Pt2PdSb2 (space group R-3m) (uniaxial [1-100] strain of -2%) was studied in r2SCAN, where its cell volume per atom equals 19.9 Å³/atom. Within PBEsol, SrSbBiO6 (space group P312) is found to have a calculated minimum direct band gap of 1.939 eV. GaCu2Ca3 (space group P4/mmm) was studied in HSE06, where its calculated VBM–CBM gap equals 0.00 eV. half-Heusler PtMgSb ((110) in-plane biaxial strain of -1%) was studied in HSE06, where its mean density of states in a window of roughly ±0.2 eV centred on EF equals 0.341 states/eV per atom, its avg. Fermi velocity vF equals 9.600 10⁵ m/s, its strain energy equals 2.226 meV/atom and its direction-averaged in-plane stress σip (positive for tension) equals -1.863 GPa.